DFT results

We ran PET-MAD-S 1.6 (machine-learned potential) on RbSnH (space group P21/m, monoclinic) and found that its cell volume per atom is 31 Å^3/atom.
When ordered In0.25Al0.5Ga0.25P0.5Sb0.5 (space group Pm, monoclinic) (cell parameters taken from InAl2GaAs2Sb2) is calculated with PBEsol (remark: without LO-TO splitting), the maximum zone-center phonon frequency (no LO-TO splitting) is 398 cm⁻¹.
We ran MS-PBEl on K2AsOF5 (space group I4mm, tetragonal) (remark: doubtful) and found that its directionally averaged hole effective mass (harmonic mean) is 5.025 m₀.
We ran mBEEF on ordered Al1.5In0.5SiS (space group C2, monoclinic) and found that its cell volume per atom is 23 Å^3/atom.
When ordered BeZnTe0.5Se1.5 (space group Pm, monoclinic) is calculated with PBEsol, the enthalpy of formation is -0.6 eV/atom.
When Tl2PdCl3Br (space group Amm2, orthorhombic) is calculated with DSH+SOC, the calculated band-gap energy is 3.3 eV.
When VCuAu2 (space group I-4m2, tetragonal) is calculated with HSE12s (remark: not the ground state), the density of electronic states g(E) within roughly 0.2 eV on either side of the Fermi level is 0.394 states/eV per atom, the spin polarisation in the vicinity of the Fermi level is 25.08 % and the max. atomic spin moment ms is 2.951 μ_B.
We ran PBEsol on PdCu5 (space group Cmmm, orthorhombic) (remark: without LO-TO splitting) and found that its maximum zone-center phonon frequency (no LO-TO splitting) is 253 cm⁻¹.
We ran r²SCAN on InGa5PAs5 (space group Pmm2, orthorhombic) and found that its density ρ is 5.183 g/cc, its mean NN distance is 2.454 Å, its lattice parameter along the a axis is 4.029 Å, its b-axis length is 4.029 Å, its lattice parameter c is 17.15 Å and its ⟨dNN⟩ (As site, 4-fold coordination) is 2.485 Å.
When ordered PbSe0.6Te0.4 (space group Immm, orthorhombic) (pressure: 1 GPa) is calculated with MACE-MPA-0 (machine-learned potential) (remark: without LO-TO splitting), the maximum zone-center phonon frequency (no LO-TO splitting) is 164 cm⁻¹.
When HgGeS (space group P3m1) (-2.4% biaxial strain in the (0001) plane) is calculated with rVV10, the ΔE vs. the undeformed cell is 4.937 meV/atom and the average in-plane stress (σxx + σyy)/2 (tensile > 0) is -1.344 GPa.
When Rb2CuBr3Cl (space group Amm2, orthorhombic) (cell parameters taken from Rb2AgBr3Cl) is calculated with r2SCAN+rVV10, the calculated band-gap energy is 0.5 eV.
We ran rev-vdW-DF2 on VPd (space group Pmma, orthorhombic) (uniaxially strained by +1.5% along [100]) (remark: without LO-TO splitting) and found that its maximum zone-center phonon frequency (no LO-TO splitting) is 238 cm⁻¹.
When NiPtF6 (space group R-3, rhombohedral) is calculated with r²SCAN, the calculated band-gap energy is 2.2 eV.
When MoAsP (space group Pmn21, orthorhombic) is calculated with TM, the excess enthalpy over a mechanical mixture of P-6m2 MoAs2 and P-6m2 MoP2 is 10.52 meV/atom.
When ordered Cd0.25Zn0.75S0.75Se0.25 (space group R3m, rhombohedral) is calculated with HSE06, the wavenumber of the lowest-lying optical phonon at the Brillouin zone centre (negative if imaginary) is 43.76 cm⁻¹.